Simulation summary

[DFT-r2SCAN] MgNi6Ga8 in R-3, neutral Ni-on-Ga antisite (11-fold site), 30-atom cell: density of states within about 0.4 eV of the Fermi level = 0.425 states/eV per atom